DD-r2SCAN gives Sc on Hf's site next to interstitial Cu in monoclinic HfO2 in P21/c (net spin 0 μB at charge +2 and 1 μB at charge +1) (remark: the host also self-traps holes; such values missed their lab check) an E_em^vert (h⁺ capture, initial q = +1) of 0.13 eV and a vertical photoionisation energy for hole release from charge state +2 of 2.35 eV. DD-r2SCAN predicts that Sb on N's site in wurtzite AlN in P63mc (net spin 3 μB at charge +3 and 2 μB at charge +2) (remark: the spin is unsure; such values missed their lab check) has a vertical optical emission energy, conduction band to defect, charge +3 before capture of 4.60 eV, an optical ionization energy (vertical) for electron detrapping from charge +2 of 6.01 eV, an E_em^vert (h⁺ capture, initial q = +2) of 0.64 eV and a vertical photoionisation energy for hole release from charge state +3 of 2.05 eV.